Computed values

r2SCAN meta-GGA gives a neutral Ag-site vacancy (V(Ag)) (site 2 of 3) in Ca2Ag4Zn3Al (space group P-4m2) (30 atoms per supercell, pure elements as reference) a formation energy E_f of 0.84 eV.

HISS predicts that TaNb3Ru (space group Cm) has a theoretical E_g of 0.00 eV.